Simulation summary

formula; space group; system; functional; remark; result
ordered Mg0.5Zn0.5O; P3m1; Cu_Zn (site 3 of 4), 1 in 12; r2SCAN meta-GGA; -; "net spin moment of the cell 1 μB; largest spin moment on one atom 0.617 μB"
graphite (C); P6_3/mmc; P_C (site 1 of 2), 1 in 36; HSE06 hybrid DFT; doubtful; "net spin moment of the cell 0.250 μB; largest spin moment on one atom 0.053 μB"
CsAlO2; Fd-3m; neutral V_Al, 32-atom cell; GGA-PBEsol; -; "net spin moment of the cell 3 μB; largest spin moment on one atom 0.662 μB"
SnSi4C5; P3m1; N substituting for C (site 4 of 5), 1 in 15; GGA-PBE; doubtful; "net spin moment of the cell 0.125 μB; largest spin moment on one atom 0.020 μB"
ordered Ge1.5Si1.5N4; P-6; neutral V_N (next to 3 Si), 28-atom cell; HSEsol; doubtful; net spin moment of the cell 1 μB
MnAl2O4; I4_1/amd; Pb_Al, 1 in 8; r2SCAN+rVV10; doubtful; "net spin moment of the cell 0.111 μB; largest spin moment on one atom 3.961 μB"
GaAl5AsP5; Pmm2; neutral Al_P (next to 2 Al and 2 Ga), 24-atom cell; PBE+D3(BJ); doubtful: the moment doesn't fit the electron count, so bands are partly filled on this k-mesh; "net spin moment of the cell 0.550 μB; largest spin moment on one atom 0.054 μB"
ordered Sc2S1.5Se1.5; -; Pb_Sc (next to 4 S and 2 Se) in a sheet, 1 in 8; HSE06 hybrid DFT; doubtful; "net spin moment of the cell 0.500 μB; largest spin moment on one atom 0.082 μB"
C15 TaCo2; Fd-3m; Pt_Co, 1 in 16; GGA-PBE; doubtful; net spin moment of the cell 5.098 μB
spinel Zr3N4; -; Al_Zr (4-fold site), 16.7% Al; GGA-PBE; doubtful; net spin moment of the cell 0.960 μB
BN; P3m1; substitutional Zn impurity at the B site (site 1 of 2), 1-in-18 doping, with +1% equibiaxial strain parallel to (0001); r2SCAN+rVV10; -; "net spin moment of the cell 1 μB; largest spin moment on one atom 0.192 μB"
ordered Ga0.2Al0.8P; Cm; neutral V_Al (site 3 of 4), 30-atom cell; DFT-LDA; doubtful: the moment doesn't fit the electron count, so bands are partly filled on this k-mesh; "net spin moment of the cell 1.34 μB; largest spin moment on one atom 0.160 μB"
NiTiTa2O8; Imm2; Hf_Ta (site 2 of 2), 1 in 6; vdW-DF-C09; -; "net spin moment of the cell 5.076 μB; largest spin moment on one atom 1.531 μB"
SnPtS4; P3m1; Ta substituting for Sn (site 1 of 2), 1 in 6; DFT-LDA; doubtful; "net spin moment of the cell 0.001 μB; largest spin moment on one atom 0.000 μB"
CdHgSTe; Pmm2; Au substituting for Cd, under +2% of biaxial strain in the (001) plane ({001} on the underlying tetragonal axes), 12.5% Au; RPBE; doubtful; "net spin moment of the cell 0.499 μB; largest spin moment on one atom 0.080 μB"
FeBr3; R-3; neutral Br_i, 32-atom cell; TPSS; doubtful; "net spin moment of the cell 0.110 μB; largest spin moment on one atom 3.659 μB"
ordered In0.75Ga0.25P; R3m; neutral In_P (site 2 of 4), 32-atom cell; PBEsol+D3; doubtful; "net spin moment of the cell 0.122 μB; largest spin moment on one atom 0.030 μB"
epsilon-FeSi; P2_13; Co_Fe, 6.25% Co; GGA-PBEsol; doubtful; net spin moment of the cell 0.996 μB
ordered Sn0.5Si0.5O2; Cmmm; N_O (3-fold site), 1 in 16; GGA-PBEsol; -; net spin moment of the cell 1 μB
LaBr2Cl; Pm; Ca_La (next to 7 Br and 2 Cl), 25% Ca; r2SCAN+D3(BJ)-ATM; -; "net spin moment of the cell 1 μB; largest spin moment on one atom 0.312 μB"
MgPbSeTe; R3m; neutral Cu interstitial, 28-atom cell; PW91; doubtful; "net spin moment of the cell 0.250 μB; largest spin moment on one atom 0.008 μB"
CdZn2In2O6; R3m; Au substituting for Zn (site 1 of 2), 1 in 8; GGA-PBE; doubtful: the moment doesn't fit the electron count, so bands are partly filled on this k-mesh; "net spin moment of the cell 0.556 μB; largest spin moment on one atom 0.206 μB"
4H-ZnS; P63mc; Sb substituting for Zn (site 1 of 2), 1 in 16; DFT-LDA; -; "net spin moment of the cell 0.926 μB; largest spin moment on one atom 0.468 μB"
ScInN2; P-3m1; neutral Sc vacancy (site 1 of 2), 36-atom cell; DFT-LDA; doubtful; net spin moment of the cell 1 μB
ZrO2; P42/nmc; P substituting for O, 6.25% P; GGA-PBE; -; "net spin moment of the cell 1 μB; largest spin moment on one atom 0.406 μB"
In6PAs5; P1; neutral As vacancy (site 2 of 5), 24-atom cell; GGA-PBEsol; doubtful: the moment doesn't fit the electron count, so bands are partly filled on this k-mesh; "net spin moment of the cell 0.569 μB; largest spin moment on one atom 0.076 μB"
Al2NP; R3m; neutral V_N, 28-atom cell; vdW-DF-C09; doubtful: the moment doesn't fit the electron count, so bands are partly filled on this k-mesh; "net spin moment of the cell 0.778 μB; largest spin moment on one atom 0.107 μB"
O'3-NaNiO2; C2/m; neutral Na vacancy, 36-atom cell; GGA-PBE; -; "net spin moment of the cell 8 μB; largest spin moment on one atom 0.719 μB"
ordered ZnS0.5Se0.5; R3m; Sb_S, 1 in 7; PBE+D3; -; "net spin moment of the cell 1 μB; largest spin moment on one atom 0.510 μB"
Sb2S3; C2/m; neutral S_Sb (3-fold site), 30-atom cell; PBE+D3(BJ); -; "net spin moment of the cell 1 μB; largest spin moment on one atom 0.210 μB"
Ti3SnO8; Immm; N substituting for O (site 1 of 3), 12.5% N; r2SCAN meta-GGA; -; "net spin moment of the cell 1 μB; largest spin moment on one atom 0.662 μB"
GeSe2; I-42d; Cl_Se, 1 in 16; TASK; -; "net spin moment of the cell 1 μB; largest spin moment on one atom 0.107 μB"